[BEEF-vdW] Y4CTe2 in C2/m (remark: doubtful: it includes the strain energy of another functional's geometry): formation enthalpy = -0.91 eV per atom
[PBEsol] V2ZrCaO8 in I-4m2: C44 = 45.08 GPa, Hill-averaged Poisson ratio = 0.334, longitudinal wave velocity of the polycrystalline aggregate = 7.343 km/s, transverse elastic wave velocity in the polycrystal = 3.670 km/s, Debye temperature (elastic) = 528.5 K
[PBEsol] Sn2GaTi6 in P31m, neutral point defect Ga_Sn, periodic cell with 27 atoms: average DOS within approximately ±0.4 eV of the Fermi level = 1.015 states/eV per atom
[mBEEF] Cr5V4 in I4/mmm, (110)-oriented surface, 18.3 Å thick layer (remark: doubtful: it includes the strain energy of another functional's geometry): surface energy per unit area = 2.98 J/m2
[r2SCAN] Pd6Ge2As in P31m, point defect Pb_Ge, sublattice concentration 1/12: substitution energy = 0.79 eV
[r2SCAN] PtRuMoW in Pmmm: a-axis lattice constant = 3.890 Å, unit-cell parameter b = 3.897 Å, length of lattice vector c = 3.922 Å, D_calc = 16.08 g/cm³, average nearest-neighbor distance = 2.753 Å, W–neighbour distance averaged over the 12 closest atoms = 2.760 Å
[optB88-vdW] ramsdellite titanium dioxide in Pnma, point defect Te_Ti, sublattice concentration 1/16 (remark: doubtful: it includes the strain energy of another functional's geometry): substitution energy = 7.34 eV
[PBEsol+SOC] SnTiZr, (001)-cut slab, approximately 8 Å thick, indexed in the ordered unit cell, with Ga on the outermost Sn sites: average DOS within approximately ±0.2 eV of the Fermi level = 1.226 states/eV per atom, max. atomic spin moment m_s = 0.553 μ_B, maximum absolute local orbital moment = 0.010 μ_B